According to PBEsol, BeZnCd4Se6 (Cm) has a formation energy of -0.6 eV per atom.
According to PBEsol, Zn3Sr2Ge (Pmm2, no. 25) has a formation energy of -0.4 eV per atom.
At the PET-OMat-S (machine-learned potential) level, WTiSi2 (P21/m) shows a formation energy of -0.4 eV per atom.
According to WC, ZnTi2Mg (P4mm, no. 99) has a formation energy of -0.1 eV per atom.
According to r2SCAN+D3(BJ)-ATM+SOC, Ga3In2Sb3As2 (R3m, no. 160) has a formation energy of -0.2 eV per atom.
At the PBEsol level, Co3Al2Ge2 (Immm) shows a formation energy of -0.4 eV per atom.
At the HSE06 level, Bi2GaIn (P3m1, no. 156) (remark: doubtful: it includes the strain energy of another functional's geometry) shows a formation energy of 0.0 eV per atom.
According to PBEsol, SrLaYF8 (C2) has a formation energy of -4.1 eV per atom.
At the rev-vdW-DF2 level, CaBa2SbBr2Cl (P4/mmm, no. 123) shows a formation energy of -1.9 eV per atom.
At the LDA level, KCl2F (P4/mmm, no. 123) shows a formation energy of -1.6 eV per atom.
According to r2SCAN+D3(BJ), C2CdN2S2 (P21/c, no. 14) has a formation energy of 0.1 eV per atom. Experimentally, C2CdN2S2 (phase not stated) has a formation enthalpy of 12.43 kcal/mol (298 K).
At the r2SCAN level, SnPb4S3Se2 (I4mm, no. 107) shows a formation energy of -0.6 eV per atom.
According to MACE-MPA-0 (machine-learned potential), TiHfOS (R3m, no. 160) has a formation energy of -1.9 eV per atom.
At the vdW-DF-cx level, In2Co (I4/mcm, no. 140) shows a formation energy of 0.0 eV per atom.
At the PBEsol level, Mo3Ge2Sn (P3m1, no. 156) shows a formation energy of 0.6 eV per atom.
According to WC, In2Mg3AgLa (P-4m2, no. 115) has a formation energy of -0.3 eV per atom.